First-principles data

PBE gives Ni3PSn2Cl (R3m, rhombohedral) (+2% uniaxial strain along [11-20]) a mean transverse strain ε_trans of -0.554 %.
r2SCAN+D3(BJ) predicts that SnSTe (P3m1, trigonal) (+3% uniaxial strain along [0001]) has a N(E) within ~0.4 eV of EF of 0.273 states/eV per atom, a total energy per atom referenced to zero strain of 1.676 meV per atom and a uniaxial stress (+ tensile, − compressive) of 0.621 GPa.
PBEsol predicts that Sn4SSe3 (P4/mmm) has an average volume per atom of 25.6 Å³ per atom.
MACE-MPA-0 (machine-learned potential) gives ordered CdS0.5Se0.25Te0.25 (I-4m2, tetragonal) an average volume per atom of 23.6 Å³ per atom.
LDA gives IrNiGeSi (Pmc21) (+1.2% uniaxial strain along [001]) a computed band gap of 0.00 eV.
vdW-DF-C09 predicts that ordered W0.75Mo0.25STe (Pm, monoclinic) (remark: doubtful: it includes the strain energy of another functional's geometry) has a ΔHf of -0.49 eV atom⁻¹.
r2SCAN gives Mn2SbO5 (P-1, triclinic) a maximum site-projected spin moment of 3.760 μB.
HSE06@PBE predicts that In2GaPAs2 (P-4m2) (-1% biaxial strain in the (001) plane) has a computed band gap of 0.80 eV.
revPBE gives a sheet of InGaTe2 (remark: doubtful) an electron affinity χ of 3.97 eV.
PBE predicts that FeAg3 (Pm-3m) (remark: not the ground state) has a crystallographic density Dx of 9.383 g/cm³, an average nearest-neighbor distance ⟨dNN⟩ of 2.874 Å, an a of 4.065 Å and a mean distance d_avg of the 12 nearest atoms from the Fe site of 2.874 Å.
PBE predicts that ZrOS (P213) has a mh* (harmonic average over directions) of 0.642 m0, a G_Hill of 51.63 GPa, a VRH-averaged elastic modulus E of 137.0 GPa, an elastic stiffness constant C11 of 198.0 GPa and an elastic stiffness constant C12 of 99.30 GPa.
PBE predicts that ordered Hf0.5Zr0.5Se2 (C2/m, monoclinic) (remark: doubtful: the gap is so narrow that the bands may be crossed or inverted) has a computed smallest direct gap of 0.124 eV.
PBE predicts that NiAuSn8 (C222) (+2% biaxial strain in the (001) plane) (remark: doubtful) has a total energy per atom referenced to zero strain of 5.874 meV per atom.
HSE06@PBE gives Mg6S2Se3Te (P3m1, trigonal) a computed band gap of 2.14 eV.
PBE predicts that an atomically thin sheet of ordered W0.5Mo0.5Se0.75S0.25Te (+1.5% biaxial strain in its plane) has a mh* (harmonic average over directions) of 6.727 m0, a total energy per atom referenced to zero strain of 5.312 meV per atom and an average in-plane stress (tensile positive) of 1.707 N/m.
PBEsol0 predicts that Li2FeO3 (Cmc21) (+2% biaxial strain in the (100) plane) has a computed band gap of 2.97 eV.
PET-OMat-S (machine-learned potential) predicts that ordered Ta0.5Nb0.5N (Pm, monoclinic) (-2% uniaxial strain along [100]) has a total energy per atom referenced to zero strain of 5.534 meV per atom and a uniaxial stress (+ tensile, − compressive) of -7.588 GPa.
PBEsol predicts that GaSc2Y2N5 (Cm, monoclinic) has an electron effective mass m* of 0.31 m0.
PBE+D3(BJ) gives WMoS4 (R3m) (+0.75% biaxial strain in the (0001) plane) a mh* (harmonic average over directions) of 0.625 m0, a total energy per atom referenced to zero strain of 1.613 meV per atom and a direction-averaged in-plane stress σip (positive for tension) of 2.138 GPa.
bond-order (force field) predicts that ordered CdSe0.5Te0.5 (P3m1, trigonal) (+1.5% biaxial strain in the (0001) plane) has an average volume per atom of 31.2 Å³ per atom.
PET-MAD-S 1.6 (machine-learned potential) gives PtSnS2Te2 (Cm, monoclinic) a lowest optical phonon frequency at Γ (imaginary shown as negative) of 56.36 cm⁻¹.
GW (G0W0@PBE) predicts that InCuCl4 (P2/m, monoclinic) (at 8 GPa) has a computed smallest direct gap of 1.869 eV.
MACE-MPA-0 (machine-learned potential) gives Ba2BiSbO6 (R-3) a ΔHf of -2.20 eV atom⁻¹.
PBE+U gives CoRh5Gd2B2 (P4/mbm, tetragonal) an average volume per atom of 14.5 Å³ per atom.